{"formula": "Tl2IBr", "sg": "P4/mmm", "xc": "r²SCAN+rVV10", "conduction-band effective mass [m₀]": 0.32}